Ca2PN3 (space group Cmce) | r2SCAN | calculated band gap Eg: 3.09 eV
ScFeGa5 (space group P4/mmm) | r2SCAN | calculated band gap Eg: 0.00 eV